DFT results

When polar orthorhombic Hf0.5Zr0.5O2 (space group 29) with cation-site Y at 6.25% and compensating O vacancies on 1.56% of the O sublattice (epitaxially strained to the (001) plane of the polar phase at -3% biaxial strain, in its own lowest-energy orientation, single Hf15Zr15Y2O63 SQS) is calculated with r2SCAN+rVV10 (remark: not checked against measurements), the pseudocubic short-axis length is 4.903 angstrom, the intermediate pseudocubic lattice parameter is 5.104 angstrom and the longest edge of the pseudocubic cell is 5.324 angstrom.

We ran DFT-r2SCAN on Ge (Fd-3m) with Te on 3.12% of the Ge sites (1.4×10²¹ cm⁻³) (periodic array of neutral dopants, at the undoped r2SCAN lattice, no spin-orbit coupling, conduction band edge taken at L) (remark: the same calculation in HSE06 missed its lab check; the sampled k-points may miss some valleys) and found that its optical bandgap increase of the undoped host with as many excess electrons in a homogeneous neutralizing background is 0.769 eV, its electron optical mass in the jellium-doped pure host at equal carrier density is 0.247 m₀ and its unscreened plasma frequency of the undoped host with the same number of electrons in a jellium background is 3.91 eV.

When H2O adsorbed on a full inhibitor layer of butylphosphonic acid (bound by BuPO3H2 + OH* → PC4H10O3* + H2O; 5.4 per nm²) on a-Al2O3 (7.2 OH/nm²) (in-plane cell area 1.11 nm²) is calculated with rev-vdW-DF2//r2SCAN+rVV10 (remark: r2SCAN+rVV10 missed its lab check on layers' densities and losses; one patch of a glass that a learned potential made; the reference surface relaxed to a lower form; the slab has a lower form), the molecular ΔE_ads (negative for binding) is -0.38 eV.

We ran r2SCAN+rVV10//rev-vdW-DF2 on solid Hf(C14H24N)(C7H7) (C14H24N has SMILES Cc1c(C(C)(C)C)[n-]c(C(C)(C)C)c1C, C7H7 has SMILES C1=CC=C[CH-]C=C1) (molecular crystal, space group P212121, 4 formula units per primitive cell, hypothetical packing copied from the Zr analogue) (remark: the same calculation in rev-vdW-DF2 missed its lab check on differences between like compounds) and found that its electronic energy change on sublimation (no vibrational terms) is 133.4 kJ/mol and its subl. enthalpy (298 K, ΔE_static − 2RT approximation) is 128.5 kJ/mol.